First-principles data

With DFT-r2SCAN, we obtain for AcTaO$_4$ (P2$_1$/c, No. 14) (temperature: 600) a κ$_L$ along the highest-κ direction at 600 K (r2SCAN, BTE) of 1.14 W/mK, a r2SCAN-BTE orientationally averaged lattice thermal conductivity at 600 K in the isotopically pure limit of 1.05 W/mK, a four-phonon contribution to the total scattering rate of heat-carrying phonons at 600 K (BTE, r2SCAN) of 22.0 %, a phonon mean-free-path at a normalised accumulated thermal conductivity of 0.5 at 600 K (Peierls–Boltzmann equation, r²SCAN) of 1.9 nm, a BTE-calculated LTC along the a axis at 600 K using r2SCAN of 0.91 W/mK and a lattice thermal cond. κ$_{latt}$ ∥ b (T = 600 K, r2SCAN, Boltzmann eq.) of 1.14 W/mK. With DFT-r2SCAN, we obtain for BaLa$_2$Sc$_2$Ru$_2$As$_2$O$_5$ (I4/mmm, No. 139) a mean atomic volume of 16.0 Å³ per atom.